## Sr<sub>2</sub>Zn<sub>3</sub>O<sub>5</sub> (105) surface (Immm)
r²SCAN results
surface formation energy: 0.86 J m-2